At the r²SCAN+U level, nickel stannate (R3̄, rhombohedral) shows a density of 6.71 g/cm³ and an energy above competing phases of 52 meV/atom.
According to r²SCAN+rVV10, Ag₂InSbO₆ (C2/c, monoclinic) has a formation energy of -1.1 eV per atom.
At the r²SCAN+U level, the (010) surface of MnSnO4 (P21/c) shows a surface energy of 1.4 J/m².
At the PBEsol+DMFT at 600 K with a fixed double counting level, ScFeSi (Pnma) (double counting: fixed, bands: pbesol, kelvin: 600) shows a magnetic ions' share of the states at the poorer edge of the gap by DMFT, taken as 0 if there is no gap or a wide band sets it of 0.00 %.
At the DFT-r2SCAN level, Ta₁₂Mn₁₂C₅ (Imm2, orthorhombic) shows a shear modulus of 130 GPa and a Young's modulus of 308 GPa.
According to DFT-r2SCAN, MnCr₅N₃ (Cm, monoclinic) (spin polarization neglected) has a volume of 9 Å³ per atom.
At the DFT-r2SCAN level, dicobalt phosphide (Fm3̄m, cubic) shows a density of 7.43 g/cm³, a cohesive energy of 4.73 eV/atom and a states at Fermi level of 0.445 per eV per atom. As measured, Co2P (Pnma) has a density of 7.55 g/cm³ (X-ray).
At the DFT-r2SCAN level, ZnAl₂SiN₄ (Pc, monoclinic) shows a volume of 10 Å³ per atom.